Computed values

Within HSE, the CoPtZn2 (110) surface [Fm-3m] (6.2 Å slab) (remark: doubtful) is found to have a degree of spin polarisation around EF of -1.52 %.

Within HSE, the Zr4CrZn3 (110) surface [P4/mmm] (6.9 Å slab) (remark: doubtful: the cells may be in different spin or electronic states, so their differences needn't come from the stated change) is found to have a degree of spin polarisation around EF of -29.76 %.

Within r²SCAN, a neutral Ni-on-Cu antisite defect (NiCu) in PtNiCu2 [I4/mmm] (supercell of 32 atoms) is found to have a degree of spin polarisation around EF of -4.03 % and a largest on-site spin moment of 0.857 Bohr magnetons.

Within GGA-PBEsol, a Fe dopant on a Cu site (FeCu) in DyAgCu4 [F-43m] (1/16 substitution) is found to have a degree of spin polarisation around EF of -63.35 % and a largest on-site spin moment of 4.753 Bohr magnetons.

The (110) surface of Zr2CrZn [P4/mmm] (6.9 Å film) was studied in r²SCAN, where its degree of spin polarisation around EF equals -48.58 % and its largest on-site spin moment equals 3.489 Bohr magnetons.

Within GGA-PBEsol, Sc3RhCo2 [P4/mmm] is found to have a degree of spin polarisation around EF of 24.92 %, a polycrystalline shear modulus in the Voigt-Reuss-Hill approximation of 62.09 GPa, a modulus of elasticity (Hill average) of 161.7 GPa, a C11 of 225.2 GPa, a C12 of 93.41 GPa and a C13 of 88.38 GPa.

Within r²SCAN, the RhCo (110) surface [I41/amd] (5.1 Å slab) (remark: doubtful) is found to have a degree of spin polarisation around EF of -63.11 %.

A slab model of the (110) surface of EuIn4 (~9 Å thick, outermost In replaced by Tl) was studied in r²SCAN (remark: doubtful), where its degree of spin polarisation around EF equals 18.01 %.

The (100) surface of Fe2NiAs [I4/mmm] (7.0 Å film) was studied in r²SCAN (remark: doubtful), where its degree of spin polarisation around EF equals -19.02 %.

A Ni dopant on a Co site (NiCo) in delafossite PtCoO2 (doped with 25% nickel) was studied in r²SCAN+rVV10, where its degree of spin polarisation around EF equals 48.06 %, its total spin magnetic moment of the cell equals 1.425 Bohr magnetons and its largest on-site spin moment equals 1.321 Bohr magnetons.

Within r²SCAN, a Zr dopant on a Co site (ZrCo) in L21 MnCo2Al (1/16 substitution) is found to have a degree of spin polarisation around EF of 1.09 %, a total spin magnetic moment of the cell of 38.06 Bohr magnetons and a largest on-site spin moment of 3.153 Bohr magnetons.

Within HSE, the Hf2TiCrN4 (100) surface [I-4m2] (6.6 Å slab) (remark: doubtful) is found to have a degree of spin polarisation around EF of -33.54 %.

Within GGA-PBEsol, Mn3Fe8Si5 [Pm-3m] is found to have a degree of spin polarisation around EF of 80.24 %, a polycrystalline shear modulus in the Voigt-Reuss-Hill approximation of 120.8 GPa, a modulus of elasticity (Hill average) of 314.5 GPa, a C11 of 350.5 GPa, a C12 of 220.9 GPa and a C44 of 183.2 GPa.

Y5MoWS12 [C2] was studied in MVS, where its degree of spin polarisation around EF equals 79.94 % and its largest on-site spin moment equals 0.866 Bohr magnetons.

A neutral native F interstitial (F_i) in Rb2OsF6 [Fm-3m] (supercell of 36 atoms) was studied in r²SCAN+D3(BJ)-ATM, where its degree of spin polarisation around EF equals -95.92 %, its total spin magnetic moment of the cell equals 7 Bohr magnetons and its largest on-site spin moment equals 1.269 Bohr magnetons.

Within GGA-PBEsol, Heusler Co2FeSi (remark: doubtful) is found to have a degree of spin polarisation around EF of -66.90 %.